Calculated properties

Formula & Space group & Method & Result \\
\hline
YSc & Pmma & DFT-r2SCAN & G 30.0 GPa; Young's modulus 74.3 GPa; Poisson's coefficient ν 0.24; density 3.80 g cm⁻³; inverse volume compressibility 47.4 GPa; universal anisotropy 0.06 \\
ThNiRbS$_{3}$ & Cmcm, orthorhombic & r2SCAN+rVV10 & magnetization M 0.00 μB/atom \\
ordered Cs$_{0.4}$Na$_{0.6}$I & C2/m, monoclinic & r2SCAN+rVV10 & average Bader volume of Cs 40.4 Å3; average Bader volume of Na 10.9 Å3; average Bader volume of I 59.8 Å3 \\
Ag2HF3 & P-1 & r2SCAN shifted to the HSE06 gap & calculated blueshift of the absorption onset from the bandgap 0.71 eV; direct absorption edge (α = 10 μm⁻¹) 5.03 eV; coefficient of direct absorption for 589 nm light 0.00 per μm; photovoltaic efficiency limit of a 0.5 μm film from direct optical transitions 2.4 % \\
Sn$_{2}$Zn$_{3}$Y$_{3}$ & Cmcm, orthorhombic & DFT-r2SCAN & Y 4d orbital occupancy per atom 2.3; Y 4d-band center vs. E$_{F}$ (occupied states) -1.92 eV; Zn 3d orbital occupancy per atom 9.9; Zn 3d-band center vs. E$_{F}$ (occupied states) -7.54 eV; Sn 5s orbital occupancy per atom 1.5; Sn 5s-band center vs. E$_{F}$ (occupied states) -7.90 eV \\
CrBiGeO$_{6}$ & P4$_{2}$nm, tetragonal & r2SCAN+U & calculated E$_{g}$ 0.63 eV \\
SrNpTiO6 & P-31c & DFT-r2SCAN & formation energy from the elements -3.25 eV/atom \\
Bi$_{2}$Pd$_{2}$TiMg & I$\bar{4}$2d, tetragonal & DFT-r2SCAN & electron effective mass 0.65 m_0 \\
IrZrSc$_{2}$ & Cmcm, orthorhombic & DFT-r2SCAN & maximum ρλ over the transport axes 41.5 ×10⁻¹⁶ Ω m² \\
Pt$_{2}$Zr$_{3}$ & P4/mbm, tetragonal & DFT-r2SCAN & maximum ρλ over the transport axes 24.6 ×10⁻¹⁶ Ω m² \\
PaCuRbTe$_{3}$ & Cmcm, orthorhombic & r2SCAN+rVV10 & electron effective mass m$_{n}$* (density of states) 9.7 m_0; effective conduction band density of states (300 K) 7.5e+20 cm⁻³; gap to the next-higher conduction band in the same spin channel 0.00 eV; m$_{h}$* (DOS) 23 m_0; valence-band effective DOS at 300 K 2.8e+21 cm⁻³; energy offset ΔE to the next same-spin valence band 0.00 eV \\
Ni$_{7}$Li$_{4}$O$_{14}$ & P$\bar{1}$, triclinic & r2SCAN+U & formation energy from the elements -1.24 eV/atom \\
Pd$_{3}$Sc$_{2}$Ge$_{2}$ & C2/m, monoclinic & DFT-r2SCAN & real part of the dielectric function at 633 nm 1.9; ε″(633 nm) 20 \\
TlLiSeO$_{4}$ & P6$_{3}$, hexagonal & DFT-HSE06 & calculated E$_{g}$ 5.39 eV \\
OsGa$_{2}$O$_{6}$ & P4$_{2}$/mnm, tetragonal & DFT-r2SCAN & nearest-neighbour bond length d(Os–O) 1.85 angstrom; nearest-neighbour bond length d(Ga–O) 1.93 angstrom \\
Ba2FeF6 & Cmce & r2SCAN+U & K/G 2.82; P-wave velocity V$_{P}$ 4.39 km/s; speed of sound (transverse waves) 2.15 km/s; mean sound speed 2.42 km/s; θ$_{D}$ 274 K; minimum lattice thermal conductivity 0.70 W/(m·K) \\